formula & symmetry & system & method & remark & result \\
\hline
hexagonal Ba3RuN3 & P6_3/m, No. 176 & neutral N vacancy (V_N), 28-atom cell, from the pure elements & HSE06 & doubtful: it includes the strain energy of another functional's geometry & E_form 0.4 eV \\
hexagonal Cd2HgS3 & P6_3mc, No. 186 & - & PBEsol0 & - & theoretical width of the largest electronic gap close to EF 1.960 eV; theoretical HOMO-LUMO gap 1.960 eV \\
orthorhombic ordered Ga0.75Al0.25P0.5As0.5 & Cmm2, No. 35 & neutral Al-on-As antisite (Al_As), 32-atom cell & PBEsol & doubtful: the moment doesn't fit the electron count, so bands are partly filled on this k-mesh & total spin moment per cell 0.886 Bohr magnetons; maximum atom-resolved spin moment 0.126 Bohr magnetons \\
monoclinic PbCdI4 & C2/m, No. 12 & substitutional Bi on the Cd site (Bi_Cd), 1 in 6 & HSE06+D3(BJ) & doubtful: a missing or small moment may come from starting with too little spin, or none & ΔE_sub 2.1 eV \\
monoclinic RuPd3Si4 & Pm, No. 6 & - & HSE06 & - & density of states within about 0.4 eV of the Fermi energy 0.190 states/eV per atom \\
Ti2Pt3Zn2 & R-3m & (0001) surface, 13.2 Å film & r²SCAN+SOC & - & workfunction 4.5 eV \\
trigonal Hf2Ni4ZnAl(10-10) surface & P-3m1, No. 164 & 10.5 Å film & r2SCAN & - & workfunction 3.8 eV \\
tetragonal ScHfTaO6(100) surface & P4_2nm, No. 102 & 9.6 Å film & HSE06 & - & theoretical Eg 5.3 eV \\
rhombohedral Hg2NiTeO6 & R-3, No. 148 & neutral Hg vacancy (V_Hg), 40-atom cell, from the pure elements & PBEsol & not the ground state & E_form 2.0 eV \\
rhombohedral ordered Hf0.75Zr0.25S2 & R-3m, No. 166 & - & LDA & - & cell volume per atom 21 Å³ per atom \\
tetragonal Sc2RuBi & P4/mmm, No. 123 & substitutional Zr on the Sc site (Zr_Sc), 1 in 16 & r2SCAN & - & density of states within about 0.4 eV of the Fermi energy 0.392 states/eV per atom \\
orthorhombic Hf2ZnC(001) surface & Cmcm, No. 63 & 8.9 Å film & HSE06 & - & theoretical Eg 0.0 eV \\
monoclinic CuAl2Se3I(010) surface & Cm, No. 8 & 3.9 Å film & r2SCAN & - & theoretical lowest direct bandgap 2.054 eV \\
Pt2AuZn7 & P3m1 & - & r²SCAN+rVV10 & - & density of states within about 0.4 eV of the Fermi energy 0.284 states/eV per atom \\
tetragonal TiMoSn & I4/mmm, No. 139 & - & r2SCAN & - & density of states within about 0.2 eV of the Fermi energy 0.735 states/eV per atom \\
orthorhombic B2AsP & Pmc2_1, No. 26 & - & Hartree-Fock & doubtful: it includes the strain energy of another functional's geometry & ΔH_mix relative to BP (P63mc) and BAs (P63mc) 10.46 meV atom⁻¹ \\